Simulation summary

We ran HSEsol on a neutral vacancy on the Ga sublattice (V_Ga) (next to 1 In and 3 Te) in a sheet of GaIn₂TeSe₂ (36-atom supercell) (remark: doubtful) and found that its electron affinity (EA) is 5.5 eV.